Compound	Case	Method	Remark	Result
aniline adsorbed on bare Si(100), with buckled dimers (p(2×2))	coverage 0.85 per nm², intact	RPA@PBEsol//r2SCAN+rVV10	this method missed its lab check	ΔE_ads (negative means binding) -2.12 eV
the gas-phase dissociative electron attachment e⁻ + SiHBr → SiH + Br⁻	-	B2GP-PLYP-D3(BJ)//ωB97X-D3(BJ)	not checked against measurements	Eth (thermochemical, 0 K) 0.46 eV